{"formula": "hydroxylated monoclinic HfO2(-111), with 2.3 terminal OH, 2.3 bridging OH and 2.3 H2O per nm²", "case": "reaction O-H* + Hf(NEtMe)4 → O-Hf(NEtMe)3* + HNEtMe (first ligand exchange), 1.31 nm² cell", "xc": "rev-vdW-DF2//r2SCAN+rVV10", "remark": "not checked against measurements; other bonds change too", "energy of reaction ΔE_r (reactants and products both separated) [eV]": -0.54, "desorption energy of the gas-phase product [eV]": 0.81}
{"formula": "bixbyite In2O3", "sg": "Ia-3", "case": "Ir on In's site, charge +1, spin 1/2, on the In site with 6 O at a mean 2.18 Å, about Ci symmetry", "xc": "DD-PBE0 on HSE06 geometries", "net unpaired spin on all indium atoms combined [electrons]": 0.02, "net unpaired spin on all iridium atoms combined [electrons]": 0.73, "net unpaired spin on all oxygen atoms combined [electrons]": 0.24}
{"formula": "hydroxylated anatase TiO2(001), with 4.7 terminal OH per nm²", "case": "surface Ti atom (bonded to 5 O, and to F of the adsorbate; 1.6 Å below the adsorbate-free surface's top heavy atom; one of 2 alike) beside intact adsorbed ClF3, coverage 0.78 per nm²", "xc": "r2SCAN ΔSCF on r2SCAN+rVV10 geometries", "remark": "its lab check passed, but had no case like this; the real surface's full reconstruction is left out; partly dissociated, with a bond stretched by over 18%; less sure for a transition metal in a compound", "titanium 2p3/2 core-electron binding energy shift (ΔCEBE) from the same level in the substrate [eV]": 0.12, "initial-state term of ΔE_B(Ti 2p3/2) relative to the substrate line [eV]": -0.05, "final-state contribution to the Ti 2p3/2 core-level shift relative to the substrate peak [eV]": 0.17}
{"formula": "H/Mo(110) at a coverage of 1.2 atoms/nm²", "case": "recoil ejection of MoH from the surface, MoH with its shared ligands kicked outward normal to the surface, its Mo bonded to 10 surface Mo atoms and its H atoms making 2 bonds to surface Mo, Mo 1.11 Å under the uppermost atom, 0.84 nm², 0 K, one run at 7.852 eV recoil, fragment being the kicked atoms carrying any ligands that held on, minus any that split away", "xc": "r2SCAN molecular dynamics", "fragment rise at 143.29 fs [angstrom]": 3.51, "fragment rise at 186.95 fs [angstrom]": 4.00, "fragment rise at 236.82 fs [angstrom]": 4.51}
{"formula": "2nd TS of Ga-N scission in GaN wet etching (etchant H₃PO₄, water solvent, cluster model GaCl₂(H₂O)-NHGa(OH)₂(H₂O))", "case": "3 further explicit waters, etchant at 1 mol/L, a path on which the metal first binds the new group; at this point: Ga-N breaks", "xc": "ωB97M-V/SMD//B3LYP-D4", "bond order (Wiberg) of the Ga–N linkage to the departing fragment": 0.11, "partial charge on the central Ga from IAO population analysis [e]": 1.03, "IAO charge on the leaving N [e]": -0.99}
{"formula": "bare wurtzite ZnO(101̄0)", "case": "ordered monolayer of the thiol C6H5F9S (R-SH → RS* + H*, R = 1H,1H,2H,2H-perfluorohexyl, H* on a surface anion), areal density 2.39 nm⁻², 2-molecule supercell", "xc": "BEEF-vdW on rev-vdW-DF2 geometries", "remark": "not checked against measurements", "monolayer formation energy per molecule from the uncoated substrate and the vapor (negative values favorable) [eV]": -2.23}
{"formula": "reaction Cu(C2H5)* → Cu* + C2H5* on Al/Cu-terminated η2-CuAl(001) (axes b < c < a)", "xc": "rev-vdW-DF2", "remark": "this method missed its lab check", "E_a from the adsorbed reactant [eV]": 0.61}
{"formula": "an N vacancy with added 2 H near the interface of Si3N4 on the polar faces of GaN", "case": "1.5 Å into the amorphous Si3N4 from interface 1, the Ga face, (0001), of GaN against Si3N4", "xc": "DFT-HSE06", "remark": "one site in one model; a metastable level; its rebonding leaves an atom further out short of a bond; this method missed its lab check", "defect transition level (0/-1) above E_V of GaN [eV]": 2.26}
{"formula": "gas-phase formation of RhBr(CO)₂ and CH₃CHCH₂ from Rh(CH₂CHCH₂)(CO)₂ and HBr by protonolysis", "xc": "ωB97X-D3(BJ)", "interatomic distance R(Rh-Br) of the newly created bond in the first product [angstrom]": 2.37, "Mayer bond order of the first product's new rhodium–bromine bond": 0.84, "Hirshfeld stockholder charge on the first product's rhodium atom [e]": 0.24, "length of the newly formed H–C bond in the second product [angstrom]": 1.10, "H–C Mayer bond order in the second product (new bond)": 0.96}
{"formula": "amorphous indium gallium zinc oxide with an atomic ratio of In:Ga:Zn = 2:1:3", "case": "O atom (bonded to 1 In and 3 Zn; 3.21 Å from the defect) at an O vacancy (charge 0; the missing O was bonded to 2 In and 2 Zn; nearest metals In at 1.6 Å, Zn at 1.8 Å, In at 2.3 Å, Zn at 2.5 Å and Zn at 3.4 Å)", "xc": "HSE06 on r2SCAN geometries", "remark": "such values missed their lab check; a learned potential made the glass; the sign means little, as η is near 1", "NQCC C_Q for ¹⁷O [MHz]": -2.00}
{"formula": "bare (110)-oriented NiAl surface", "case": "ordered monolayer of the alkyne C20H38 (R-C≡CH → RCC* + ½ H2, R = octadecyl), areal density 3.46 nm⁻², 2-molecule supercell", "xc": "r2SCAN+rVV10 on rev-vdW-DF2 geometries", "remark": "not checked against measurements", "monolayer formation energy per molecule from the uncoated substrate and the vapor (negative values favorable) [eV]": -2.80, "surface work function prior to functionalisation [eV]": 4.88}
{"formula": "HCHO* → CH₂* + O* on Cp-precovered Ru(0001) (1.9 Cp/nm²)", "case": "cell cross-section 1.59 nm^2", "xc": "rev-vdW-DF2", "remark": "not checked against measurements", "Δ_rE for separately adsorbed species [eV]": -0.98}
{"formula": "loss of the acetylacetonate ligand from Ir(acac)(CO)₂* to give Ir(CO)₂* + acac* on Ir(211) bearing 7.7 preadsorbed O per nm²", "case": "1.82 nm² cell, acac: acetylacetonate", "xc": "harmonic transition-state theory on rev-vdW-DF2", "remark": "this method missed its lab check on clean surfaces' barriers; an adsorbed state may be short-lived; it may split as it lands; may be too fast, as any rise to the separated fragments isn't counted", "200 °C forward rate constant, log10(k/s⁻¹)": 5.9, "300 °C forward rate constant, log10(k/s⁻¹)": 7.2, "400 °C forward rate constant, log10(k/s⁻¹)": 8.2}
{"formula": "pristine Ti(0001)", "case": "ordered monolayer of the phosphonic acid C12H27O3P (R-PO(OH)2 → RPO3H* + ½ H2, R = dodecyl)", "xc": "BEEF-vdW on rev-vdW-DF2 geometries", "remark": "this kind of calculation missed its lab check; r2SCAN+rVV10's magnetism here may be an artefact; at one density or more, without spin, though the layer may be magnetic; at one density or more, a packing that reacted further is lower, so the layer may not last", "surface coverage that minimizes the energy per molecule (out of 3.37, 3.85 and 4.49) [molecules/nm²]": 3.37}
{"formula": "amorphous InZnO_x (In/Zn = 5/1)", "case": "O atom (bonded to 3 In and 1 Zn; 3.71 Å from the defect) at interstitial H (charge -1; as H on metal; nearest metals In at 1.9 Å, In at 2.0 Å, In at 2.8 Å, Zn at 3.0 Å and In at 3.2 Å)", "xc": "DFT-r2SCAN", "remark": "not checked against measurements; a learned potential made the glass; usually not the lowest form at this charge; includes a lasting rearrangement of the glass; without the cell's charged background, about 0.2 eV higher per unit of positive charge; with the core hole its sign may differ", "O 1s XPS binding energy shift (initial-state approximation) referenced to the mean of all O sites in the defect-free film [eV]": -0.25, "initial-state chemical shift of the O 1s XPS binding energy from the same atom's defect-free value [eV]": 0.00}
{"formula": "hydroxylated α-Al2O3(0001), with 15.3 bridging OH per nm²", "case": "reaction O-H* + As(NMe2)3 → O-As(NMe2)2* + HNMe2 (first ligand exchange), 1.37 nm² cell", "xc": "RPBE//r2SCAN+rVV10", "remark": "r2SCAN+rVV10 missed its lab check on barriers", "activation energy from the adsorbed state [eV]": 1.52, "TS energy relative to isolated reactants [eV]": 2.09, "reverse barrier from the adsorbed products [eV]": -0.05}
{"formula": "LiF (100)", "case": "ligand transfer F* + SiCl(CH3)3 → Cl* + SiF(CH3)3, which hands Cl to a top Li atom (originally bonded to 5 F), 1.18 nm^2 surface supercell", "xc": "RPBE//r2SCAN+rVV10", "remark": "r2SCAN+rVV10 missed its lab check on barriers; the product has a lower form", "overall activation barrier including product desorption (maximum energy increase from any state to a subsequent one) [eV]": 1.85}
{"formula": "Ni2Si", "sg": "Pnma", "case": "Ar trapped at a vacancy of Ni, the lowest of the inequivalent Ni sites, Ar next to 10 Ni and 6 Si", "xc": "DFT-r2SCAN", "lowest of the three local vibrational mode energies of Ar (host atoms fixed) [meV]": 24, "Ar LVM energy (middle of 3 modes, fixed host) [meV]": 28, "ħω_max of the three Ar modes (fixed host) [meV]": 29}
{"formula": "CaTiO₃ (perovskite, 8 f.u. cell, 4 La in place of Ca, 4 Sc in place of Ti)", "case": "one SQS supercell relaxed to zero stress, P1 symmetry", "xc": "r2SCAN+rVV10", "remark": "not checked against measurements", "average Ca bond length [angstrom]": 2.493, "shortest Ca bond length [angstrom]": 2.289, "effective coordination number (ECoN) of Ca": 6.9, "maximum Ca displacement from the ideal position [angstrom]": 0.27, "average La bond length [angstrom]": 2.526, "shortest La bond length [angstrom]": 2.297}
{"formula": "CF₂CCHC(CF₂)O on the θ-CuAl₂(101) surface terminated by Al and Cu", "xc": "rev-vdW-DF2", "net charge of the adsorbed species by Bader analysis [e]": -2.35, "ΔΦ upon adsorption (1 adsorbate per 1.88 nm²) [eV]": 0.19, "highest-frequency harmonic mode of the adsorbate [1/cm]": 3095}
{"formula": "amorphous InGaO_x (In/Ga = 3/1)", "case": "In atom (with a share of the trapped electrons; neighbours O at 2.14, 2.19, 2.22 and 2.32 Å; nearest metal In at 2.96 Å; 2.68 Å from the defect) at interstitial H (charge -1; as a hydroxyl; nearest metals Ga at 2.4 Å, In at 2.6 Å, In at 2.7 Å, In at 2.8 Å and In at 2.9 Å)", "xc": "LAK ΔSCF on r2SCAN geometries", "remark": "not checked against measurements; a learned potential made the glass; metals trap two of the electrons, and in HSE06 such forms are almost never as stable as charge +1; includes a lasting rearrangement of the glass; without the cell's charged background, about 0.2 eV higher per unit of positive charge", "indium 3d core-level binding energy minus its mean value in the film without defects [eV]": -0.28}
{"formula": "germanium (Ge)", "case": "Hᵢ, at the measured lattice, charge 0, spin 1/2, about D3d symmetry, nucleus: Ge with 4 Ge at 2.43 to 2.45 Å, 3.71 Å from the atom with the most spin, mean of 6 alike", "xc": "DD-PBE0 on HSE06 geometries", "remark": "this charge is never the stable one; probably depends on the cell's size", "spin density integrated over the atom's Voronoi cell [electrons]": 0.009}
{"formula": "amorphous GaZnO_x (Ga/Zn = 5/1)", "case": "O atom (bonded to 2 Ga and 1 Zn; 2.74 Å from the defect) at interstitial H (charge +1; as a hydroxyl; nearest metals Ga at 2.4 Å, Ga at 2.4 Å, Ga at 2.4 Å, Ga at 2.5 Å and Ga at 2.9 Å)", "xc": "HSE06 on r2SCAN geometries", "remark": "such values missed their lab check; a learned potential made the glass", "NQCC C_Q for ¹⁷O [MHz]": 3.86}
{"formula": "a-InGaZnO₄ (6.9 OH/nm²)", "case": "band of the symmetric Zn-O stretch of OH bonded to two Zn (one mode per cell) at the reacting site after the step O-H* + O-AlCl2* → (O)2AlCl* + HCl (earlier: AlCl3 monomer binds at O-H and loses Cl as HCl), supercell cross-section 1.2 nm²", "xc": "r2SCAN+rVV10", "remark": "not checked against measurements; one small patch, and a learned potential made the glass; other bonds also changed, which the equation doesn't show; the product may have lower forms; less sure, as it couples to atoms that were held", "infrared intensity I_⊥ (per cell, field perpendicular to the surface plane) [km/mol]": 0.2}
{"formula": "the reactant complex of the gas-phase protolysis Mo(NH2)F5 + NH3 → Mo(NH2)2F4 + HF", "case": "singlet", "xc": "ωB97X-D3(BJ)", "Mo-F bond length (bond that breaks during the reaction) [angstrom]": 1.92, "Mayer bond index of the Mo-F bond that the reaction cleaves": 0.82, "H-N bond length (bond that breaks during the reaction) [angstrom]": 1.01, "Mayer bond index of the H-N bond that the reaction cleaves": 0.96, "separation of the molybdenum and nitrogen atoms between which the reaction forms a bond [angstrom]": 2.27, "molybdenum-nitrogen bond order from Mayer analysis for the bond that the reaction forms": 0.56}
{"formula": "gas-phase formation of SiI(CH₃)₃ and CH₄ from Si(CH₃)₄ and HI by protonolysis", "xc": "ωB97X-D3(BJ)", "singlet TS entropy relative to isolated reactants (T = 298 K, p = 1 bar) [J/(mol K)]": -128.8, "ZPE correction to the singlet barrier height measured from the isolated reactants [kJ mol⁻¹]": 11.8}
{"formula": "W-on-Ru substitutional defect at a CsCl-type RuAl Σ5 (210)[001] symmetric tilt CSL boundary", "case": "with 0.84 solute atoms per square nanometre", "xc": "DFT-r2SCAN", "remark": "not checked against measurements", "segregation energy at the most favourable site relative to the corresponding bulk RuAl site, negative if bound [eV]": -1.84}
{"formula": "exit-channel complex of the gas-phase silylation Hf(N(CH₃)₂)4 + Si₂H₆ ⟶ Hf(N(CH₃)₂)3(SiH₃) + SiH₃N(CH₃)₂", "case": "multiplicity: singlet", "xc": "PW6B95-D3(BJ)//ωB97X-D3(BJ)", "remark": "not checked against measurements", "H_rel (298 K, separated reactants as zero) [kJ mol⁻¹]": -11.2}
{"formula": "amorphous In-Ga oxide (In:Ga = 1:2)", "case": "Ga atom (bonded to 4 O; 2.95 Å from the defect) at an O vacancy holding two H (charge +2; as one H on metal and a hydroxyl; the missing O was bonded to 3 Ga; nearest metals Ga at 1.8 Å, Ga at 2.3 Å, Ga at 2.7 Å, Ga at 3.0 Å and Ga at 3.0 Å)", "xc": "DFT-r2SCAN", "remark": "such values missed their lab check; a learned potential made the glass", "⁷¹Ga quadrupolar coupling constant C_Q [MHz]": 22.5, "asymmetry η_Q of the quadrupole coupling tensor": 0.46}
{"formula": "diffusion of the pair of substitutional Al and a vacancy on Si sites along the (112)[1-10] symmetric tilt grain boundary in C11b MoSi2", "xc": "DFT-PBEsol", "remark": "not checked against measurements", "energy of the defect at the boundary minus that of the same defect in bulk MoSi₂ [eV]": -2.14}
{"formula": "amorphous indium gallium zinc oxide with an atomic ratio of In:Ga:Zn = 3:2:1", "case": "O atom (bonded to 3 Ga; 1.75 Å from the defect) at interstitial H (charge +1; as a hydroxyl; nearest metals Ga at 2.4 Å, In at 2.6 Å, Ga at 2.7 Å, Ga at 3.1 Å and Ga at 3.2 Å)", "xc": "HSE06 on r2SCAN geometries", "remark": "such values missed their lab check; a learned potential made the glass; includes a lasting rearrangement of the glass", "NQCC C_Q for ¹⁷O [MHz]": 4.18}
{"formula": "the gas-phase dissociation Y(OH)(OiPr)2⁻ → Y(OiPr)2 + OH⁻", "xc": "ωB97M-V//ωB97X-D3(BJ)", "remark": "not checked against measurements", "energy change on dissociation at 0 K [eV]": 3.95}